DFT results

crystal	case	functional	remark	thermochemical threshold energy at 0 K [eV]
gas-phase DEA reaction MoO2FCl + e⁻ → MoO2Cl⁻ + F	-	r2SCAN-D4//ωB97X-D3(BJ)	not checked against measurements; a ground state's spin is unsure	3.41
TiFCl + F⁻ channel of DEA to gaseous TiF2Cl	-	ωB97M-V//ωB97X-D3(BJ)	not checked against measurements	2.84
gas-phase dissociative electron attachment e⁻ + SiH2Me2 → SiH2Me + CH3⁻	-	r2SCAN-D4//ωB97X-D3(BJ)	not checked against measurements	3.65
the gas-phase dissociative ionization e⁻ + GaH2Br → GaHBr⁺ + H + 2 e⁻	-	r2SCAN-D4//ωB97X-D3(BJ)	not checked against measurements	10.69
the gas-phase dissociative ionization e⁻ + SiCl4(PMe3) → SiCl4 + PMe3⁺ + 2 e⁻	-	PBE0-D3(BJ)//ωB97X-D3(BJ)	not checked against measurements	7.91
e + SiHFI → F + SiHI+ + 2e (dissociative ionization, gas phase)	-	r2SCAN-D4//ωB97X-D3(BJ)	not checked against measurements	13.83
gas-phase dissociative electron attachment e⁻ + Cu(OH)(dmap) → Cu(OH)⁻ + dmap	dmap: 1-dimethylamino-2-propoxo	ωB97M-V//ωB97X-D3(BJ)	not checked against measurements	2.37
the gas-phase dissociative ionization e⁻ + OsO3F → OsO2F⁺ + O + 2 e⁻	-	PBE0-D3(BJ)//ωB97X-D3(BJ)	not checked against measurements	14.11
the gas-phase dissociative ionization e⁻ + Hf(NHMe)(OMe)3 → Hf(NHMe)(OMe)2 + OCH3⁺ (rearranged) + 2 e⁻	-	B2GP-PLYP-D3(BJ)//ωB97X-D3(BJ)	not checked against measurements	12.36
e + (CF3)2CO → F + CF3C(O)CF2+ + 2e (dissociative ionization, gas phase)	parent molecule: hexafluoroacetone	CCSD(T)//ωB97X-D3(BJ)	-	14.29
electron-impact ion-pair formation from gas-phase RuCl2(OH) yielding RuCl2⁺ and OH⁻	-	B2GP-PLYP-D3(BJ)//ωB97X-D3(BJ)	not checked against measurements; a ground state's spin is unsure	10.38
formation of the NbF4(AsH3)⁺/F⁻ ion pair in electron collisions with free NbF5(AsH3) molecules	-	r2SCAN-D4//ωB97X-D3(BJ)	not checked against measurements	9.40
gas-phase dissociative electron attachment e⁻ + AsHEt → AsEt⁻ + H	-	B2GP-PLYP-D3(BJ)//ωB97X-D3(BJ)	not checked against measurements	2.09
gas-phase DEA reaction CoOF + e⁻ → CoO⁻ + F	-	B2GP-PLYP-D3(BJ)//ωB97X-D3(BJ)	not checked against measurements; a ground state's spin is unsure	3.74
gas-phase DEA reaction SOCl2 + e⁻ → SCl2⁻ + O	-	PBE0-D3(BJ)//ωB97X-D3(BJ)	not checked against measurements	2.28
dissociative ionization of gaseous WCl2(NH2) to WCl2⁺ + NH2 + 2e⁻ by electron impact	-	r2SCAN-D4//ωB97X-D3(BJ)	not checked against measurements	12.12